DFT results

compound	space group	case	method	volume [A^3/atom]
Li3Nb4O8	P2/m	non-spin-polarized	PBE	11
KInI2	P4/mmm	-	r2SCAN	43